Simulation summary

Formula & Space group & System & Theory & Remark & Result \\
\hline
Pt5Cu4 & P1 & neutral Cu vacancy (site 2 of 4), 36-atom cell & DFT-r2SCAN & - & density of states within about 0.4 eV of the Fermi energy 0.791 states/eV per atom \\
IrMgP & P2$_{1}$/c & platinum incorporated on the iridium sublattice (PtIr), dopant: Pt, 12.5% & r2SCAN+rVV10 & - & density of states within about 0.4 eV of the Fermi energy 0.209 states/eV per atom \\
Br$_{2}$Te$_{10}$Ti$_{15}$ & P$\bar{1}$ & far configuration & r2SCAN+SOC & - & density of states within about 0.4 eV of the Fermi energy 0.754 states/eV per atom \\
HfTi2VN4 & P4mm & Se substituting for N (next to 1 Hf and 5 Ti), 1 in 16 & DFT-PBEsol & - & density of states within about 0.4 eV of the Fermi energy 0.541 states/eV per atom; spin polarisation near the Fermi level 5.10 %; total magnetic moment per cell 0.777 μB; largest atomic spin magnetic moment 0.159 μB \\
Mg$_{2}$ScZn & P4mm & neutral magnesium antisite on the zinc site (MgZn), simulation box of 32 atoms & DFT (LDA) & - & density of states within about 0.4 eV of the Fermi energy 0.711 states/eV per atom \\
Au$_{2}$Ba$_{6}$IrPt & R3 & mercury incorporated on the gold sublattice (HgAu) (site 2 of 2), dopant: Hg, 12.5% & DFT-r2SCAN & - & density of states within about 0.4 eV of the Fermi energy 0.645 states/eV per atom \\
CLaSc & Pmmn & - & r2SCAN+SOC & - & density of states within about 0.4 eV of the Fermi energy 0.813 states/eV per atom \\
Co$_{12}$P$_{7}$Sc$_{2}$ & P$\bar{6}$ & neutral cobalt antisite on the scandium site (CoSc) (12-fold site), simulation box of 42 atoms & DFT-PBEsol & doubtful: the average over energy may be far from the value at the Fermi level itself, and can even change the other way & density of states within about 0.4 eV of the Fermi energy 0.766 states/eV per atom; spin polarisation near the Fermi level -0.51 % \\
AsCu$_{3}$Se$_{4}$ & P$\bar{4}$3m & - & optB88-vdW & - & density of states within about 0.4 eV of the Fermi energy 0.457 states/eV per atom \\
Cu$_{4}$NbNi$_{8}$Ta$_{3}$ & Fmm2 & - & DFT-PBEsol & - & density of states within about 0.4 eV of the Fermi energy 0.585 states/eV per atom; formation energy referenced to the Pmmn phases of NbNi$_{2}$Cu and TaNi$_{2}$Cu 0.023 meV per atom \\
YV4Fe8 & I4/mmm & Ta substituting for V, 1 in 8 & r2SCAN-L & doubtful & density of states within about 0.4 eV of the Fermi energy 0.991 states/eV per atom; spin polarisation near the Fermi level -2.46 %; total magnetic moment per cell 18.7 μB; largest atomic spin magnetic moment 1.817 μB \\
Ir$_{2}$Ni$_{3}$Ru$_{5}$ & P3m1 & molybdenum incorporated on the ruthenium sublattice (MoRu) (site 5 of 5), dopant: Mo, 6.67% & DFT-PBEsol & - & density of states within about 0.4 eV of the Fermi energy 1.134 states/eV per atom; spin polarisation near the Fermi level -20.79 %; total magnetic moment per cell 4.466 μB; largest atomic spin magnetic moment 0.632 μB \\
CMo$_{2}$ & P$\bar{3}$1m & - & BEEF-vdW & - & density of states within about 0.4 eV of the Fermi energy 0.665 states/eV per atom \\
HfN$_{5}$NbZr$_{3}$ & Cm & - & DFT-r2SCAN & - & density of states within about 0.4 eV of the Fermi energy 0.327 states/eV per atom \\
NbMoSi & Pnma & neutral Si vacancy, 24-atom cell & r2SCAN+SOC & - & density of states within about 0.4 eV of the Fermi energy 0.627 states/eV per atom \\
As$_{4}$Ti$_{4}$Zr$_{3}$ & Immm & neutral missing zirconium atom (VZr) (11-fold site), simulation box of 33 atoms & r2SCAN+D3(BJ) & - & density of states within about 0.4 eV of the Fermi energy 0.653 states/eV per atom \\
Rh$_{4}$SbSn$_{3}$ & Pm & neutral missing antimony atom (VSb), simulation box of 32 atoms & DFT-PBEsol & - & density of states within about 0.4 eV of the Fermi energy 0.493 states/eV per atom \\
Ag$_{9}$Al$_{2}$Zn & P4/mmm & copper incorporated on the silver sublattice (CuAg) (site 3 of 4), 1 of 18 replaced & DFT-HSE06 & - & density of states within about 0.4 eV of the Fermi energy 0.249 states/eV per atom \\
CoSe$_{2}$Ti$_{6}$ & P31m & neutral missing titanium atom (VTi) (11-fold site), simulation box of 27 atoms & DFT-PBEsol & - & density of states within about 0.4 eV of the Fermi energy 0.876 states/eV per atom \\
S$_{4}$Sc$_{8}$Se$_{3}$ & C2/m & nitrogen incorporated on the sulfur sublattice (NS) (site 3 of 3), 1 of 8 replaced & GAM & - & density of states within about 0.4 eV of the Fermi energy 0.522 states/eV per atom \\
As$_{3}$CV$_{5}$ & P6$_{3}$/mcm & molybdenum incorporated on the vanadium sublattice ($\mathrm{Mo_{V}}$) (8-fold site), 1 of 20 replaced & DFT-PBEsol & - & density of states within about 0.4 eV of the Fermi energy 0.854 states/eV per atom \\
AlCu$_{3}$Y$_{2}$Zn$_{4}$ & P$\bar{4}$m2 & - & SOGGA11 & - & density of states within about 0.4 eV of the Fermi energy 0.537 states/eV per atom \\
Ge$_{3}$SiSn & Imm2 & neutral silicon antisite on the germanium site (SiGe) (site 3 of 6), simulation box of 30 atoms & DFT-HSE06 & - & density of states within about 0.4 eV of the Fermi energy 0.013 states/eV per atom \\
CuRhSe$_{4}$ & P2/m & iron incorporated on the copper sublattice (FeCu), 1 of 4 replaced & r2SCAN+rVV10 & - & density of states within about 0.4 eV of the Fermi energy 0.239 states/eV per atom; spin polarisation near the Fermi level -10.31 %; total magnetic moment per cell 2.941 μB; largest atomic spin magnetic moment 2.973 μB \\